Calculated properties

compound; space group; method; remark; heat of formation [eV per atom]
Sn5S2Se3; R-3m; PET-OMAD-S (machine-learned potential); -; -0.45
Sr2EuCaMg2; No. 139; HSE06 hybrid DFT; not the ground state; -0.03